First-principles data

a shorted FeCAP made of (001)-oriented Pca21 Hf$_{0.5}$Zr$_{0.5}$O$_2$ and (111)-oriented, nitrogen-terminated TiN electrodes (8 cation planes thick, ordered alloy, rock-salt TiN strained to fit the film, abrupt single-domain model, polarization counted from cubic fluorite, with 1 O added for each outermost cation at its top interface, polarized toward the top interface) was studied in r²SCAN+rVV10 (remark: not checked against measurements; an electrode reconstructed; an electrode reconstructed in the reference capacitor), where its shift of the top interface's electron barrier from the stoichiometric interface's equals -2.00 eV.
Within r²SCAN+rVV10, a wurtzite Al$_{0.67}$Sc$_{0.33}$N(0001) capacitor with Ru(0001) electrodes under short-circuit boundary conditions (8 cation planes thick, ordered alloy with zigzag chains of the rarer cation, hcp Ru strained to fit the film, abrupt single-domain model, with 1/3 N removed for each outermost cation at its top interface, polarized toward the top interface) (remark: not checked against measurements) is found to have a shift of the top interface's electron barrier from the stoichiometric interface's of -0.90 eV.
Within r²SCAN+rVV10, a shorted capacitor of wurtzite Al0.67Sc0.33N (0001) between Mo(110) electrodes (8 cation planes thick, ordered alloy with zigzag chains of the rarer cation, bcc Mo strained to fit the film, abrupt single-domain model, with 1/3 H added for each outermost cation at its top interface, polarized toward the top interface) (remark: not checked against measurements) is found to have a shift of the top interface's electron barrier from the stoichiometric interface's of -0.03 eV.
Within RPBE on r²SCAN+rVV10 geometries, a short-circuited Mo(110)/Hf$_{0.5}$Zr$_{0.5}$O$_2$(001)/Mo(110) capacitor with a polar Pca2_1 film (8-cation-layer ordered-alloy film, bcc-Mo electrodes strained to the film lattice, monodomain, sharp interfaces, P relative to cubic fluorite, topmost cation layer fully substituted with La, 1/2 O vacancies at the top interface per cation in that layer, P pointing toward the top electrode) (remark: not checked against measurements) is found to have a shift of the top interface's electron barrier from the stoichiometric interface's of 0.03 eV.